Computed values

At the PET-OMat-S (machine-learned potential) level, Ag2CuAl (P3m1) shows a B0 of 99 GPa.